crystal	space group	case	method	remark	mean electron effective mass [m_e]	expt.
LuIn2GaO6	R3, No. 146	-	DFT (PBE)	-	0.24	-
AsTaF8	Cmmm, No. 65	in the unit cell of SbTaF8	DFT (PBE)	-	2.19	-
Bi4S3Te3	-	atomically thin sheet, in-plane εxx = εyy = +2.4%	GLLB-SC	-	0.16	-
SiO2	P6222	-	AM05	-	0.53	SiO2 (amorphous): electron mass = 0.5 m_e (film, tunnelling effective mass, thermally grown thin oxide, Fowler-Nordheim tunnelling)
SiGe3O8	Immm, No. 71	ε_biax = -3% in the (001) plane, all other strains zero	DFT (PBE)	-	0.32	-
ScGaN2	P3m1, No. 156	-	SCAN	-	0.22	-
LiBiZr2Se6	Pmm2, No. 25	at 1.5 GPa	DFT-LDA	doubtful: the gap is so narrow that the bands may be inverted	0.57	-
TiSn2SiO8	P3m1	at 4 GPa	MS2	-	0.86	-
arsenopyrite-type RuSbS	-	+0.75% uniaxial strain parallel to [010]	DFT (PBEsol)	doubtful	0.65	-
CdZn4SSe4	Imm2, No. 44	+1.2% [001]/[100] shear strain	DFT (PBEsol)	-	0.10	-
Cu3TeS3Cl	R3m, No. 160	ε_biax = +3% in the (0001) plane, all other strains zero	DFT (PBEsol)	-	0.33	-
Y3Sc2Ga3N8	Cm	-	DFT-LDA	-	0.87	-